DFT results

Within rev-vdW-DF2, adsorbed Al(CH2CHCH2)I2 on Al/Ir-terminated IrAl(110) is found to have a length of the longest Al-I bond within the adsorbed species of 2.90 Å.

AlCpI2 adsorbed on Al-terminated γ-TiAl(110) was studied in rev-vdW-DF2 (remark: some starts fell apart, so it may be short-lived), where its length of the longest Al-I bond within the adsorbed species equals 2.85 Å.